CaIr2Sb2 [P4/nmm] was studied in DFT-r2SCAN, where its distance between the nearest iridium and antimony atoms equals 2.57 Å and its distance between the nearest calcium and antimony atoms equals 3.35 Å.
Within DFT-r2SCAN, Sc3RuAl3Si2 [P-62m] is found to have a Ru NQCC (absolute value) of 18.4 MHz, a maximum ruthenium nuclear quadrupole resonance (NQR) frequency of 5.52 MHz, a Vzz(Al) of -2.84 ×10²¹ V/m², a quadrupole asymmetry parameter for aluminum of 0.59, an Al NQCC (absolute value) of 10.1 MHz and a maximum aluminum nuclear quadrupole resonance (NQR) frequency of 2.85 MHz.
Within DFT-r2SCAN, Zr2Cu3Zn4 [Fmmm] is found to have a bare conduction-electron plasma energy Ep of 3.13 eV, a smallest principal Drude plasma energy ħω_p of 2.79 eV, a position of the lowest plasmon resonance of 13.92 eV, a quasi-static Q_LSPR (−ε1/ε2) at 633 nm of 0.18, a fraction of incident sunlight absorbed by an opaque specimen of 37 % and a visible transmittance T_vis at a film thickness of 10 nm of 19 %.
Within DFT-r2SCAN, GaAlS3 [Cc] is found to have an energy separation ΔE to the next valence band of 0.69 eV.
Within DFT-r2SCAN, Sn6NbOF15 [Cc] is found to have an average QTAIM atomic volume of Sn of 24.6 Å³, an average QTAIM atomic volume of Nb of 8.9 Å³, an average QTAIM atomic volume of O of 16.4 Å³ and an average QTAIM atomic volume of F of 15.5 Å³.
YRh4Ga6 [P-6m2] was studied in DFT-r2SCAN, where its volume per atom equals 16 Å³/atom.
Y3Te2S [C2/m] was studied in DFT-HSE06, where its calculated electronic band gap Eg with SOC included equals 0.00 eV.
Within DFT-HSE06, KCrH4 [P-1] is found to have a calculated energy band gap of 4.2 eV.
ZnRhSnS4 [Imma] was studied in DFT-r2SCAN, where its Bader partial charge averaged over Zn sites equals 0.92 e, its Bader partial charge averaged over Rh sites equals 0.58 e, its Bader partial charge averaged over Sn sites equals 1.60 e and its Bader partial charge averaged over S sites equals -0.78 e.
La2Fe2Ga2C [C2/m] was studied in DFT-r2SCAN, where its antiferromagnetic ordering temperature equals 657 K, its TMF equals 1060 K, its asymptotic Curie temperature equals -957 K, its magnon bandwidth equals 316 meV, its maximum spin wave speed c_max equals 120 km/s and its spin-wave velocity along the slowest direction equals 79 km/s.
MgIrF6 [R-3] was studied in DFT-r2SCAN, where its Vzz(Mg) equals -0.22 ×10²¹ V/m², its quadrupole asymmetry parameter for magnesium equals 0.00, its Mg NQCC (absolute value) equals 1.05 MHz, its maximum magnesium nuclear quadrupole resonance (NQR) frequency equals 0.314 MHz, its Vzz(F) equals 17.5 ×10²¹ V/m² and its quadrupole asymmetry parameter for fluorine equals 0.14.
Rb4Pd3Br10 [I4/mmm] was studied in r2SCAN+rVV10, where its partial DOS of Pd 4d states at EF per eV and Pd atom equals 0.45 and its partial DOS of Br 4p states at EF per eV and Br atom equals 0.15.
Ba3IrIn [P21/c] was studied in DFT-r2SCAN, where its In 5p orbital occupancy per atom equals 3.2 and its band center ε_5p − EF of occupied In states equals -1.10 eV.
ScV2O6 [Cm] was studied in r2SCAN+U shifted to the HSE06 gap, where its calculated onset–gap separation (E_onset − E_gap) equals 0.07 eV, its direct-transition absorption onset at α = 10 × 10⁴ cm⁻¹ equals 2.49 eV, its α at 589 nm (direct transitions only) equals 6.6 per μm and its ideal solar cell efficiency for a 0.5 μm thick absorber with direct absorption only equals 19.4 %.
Cu3Mo2O10 [P21/c] was studied in DFT-r2SCAN, where its electron m* at 11° relative to the a–b plane normal equals 1.6 m_0, its conduction-band effective mass at 11° from the a axis equals 3.5 m_0 and its electron effective mass along the b axis equals 8.7 m_0.
HfTa2P [Cmcm] was studied in DFT-r2SCAN, where its Bader partial charge averaged over Hf sites equals 1.28 e, its Bader partial charge averaged over Ta sites equals 0.28 e and its Bader partial charge averaged over P sites equals -1.85 e.
Within r2SCAN+U, CrGeRuO6 [P42nm] is found to have a Ge NQCC (absolute value) of 12.5 MHz, a maximum germanium nuclear quadrupole resonance (NQR) frequency of 2.03 MHz, a Vzz(Ru) of 2.97 ×10²¹ V/m², a quadrupole asymmetry parameter for ruthenium of 0.87, a Ru NQCC (absolute value) of 33.0 MHz and a maximum ruthenium nuclear quadrupole resonance (NQR) frequency of 8.92 MHz.
C19H30I2N5Rh [P1] was studied in r2SCAN+rVV10, where its Vzz(Rh) equals -7.25 ×10²¹ V/m² and its quadrupole asymmetry parameter for rhodium equals 0.24.
Within DFT-r2SCAN, HfTiPd2Cu2In2 [P-4m2] is found to have an interband contribution to ε2 at 3 eV of 12 and an interband contribution to ε2 at 5 eV of 11.
La2TaIr4Ge3 [P-4m2] was studied in DFT-r2SCAN, where its La 5d orbital occupancy per atom equals 2.2, its band center ε_5d − EF of occupied La states equals -2.78 eV, its La 4f orbital occupancy per atom equals 0.2, its band center ε_4f − EF of occupied La states equals -2.09 eV, its Ta 5d orbital occupancy per atom equals 3.8 and its band center ε_5d − EF of occupied Ta states equals -3.00 eV.
ScCo4In [F-43m] was studied in DFT-r2SCAN, where its magnetic moment at the Sc site equals -0.34 μ_B and its magnetic moment at the Co site equals 1.86 μ_B.
Within r2SCAN+U+rVV10, KBaMnBr5 [C2/c] is found to have a magnetization M of 0.6 μB per atom.
Sc3Ir2 [P-3m1] was studied in DFT-r2SCAN, where its partial DOS of Sc 3d states at EF per eV and Sc atom equals 0.78 and its partial DOS of Ir 5d states at EF per eV and Ir atom equals 0.11.
silver orthovanadate (Ag3VO4) [Pmn21] was studied in r2SCAN with spin–orbit coupling, where its spin-orbit-induced spin splitting in the valence band equals 13 meV, its spin splitting of the conduction band equals 0.00 meV and its conduction-band spin-splitting coefficient α equals 0.05 eV Å.